First-principles data

With r2SCAN+SOC, we obtain for MoP₂ (C2/m, no. 12) (-1.2% uniaxial strain along [001]) a volume of 14.6 Å³/atom.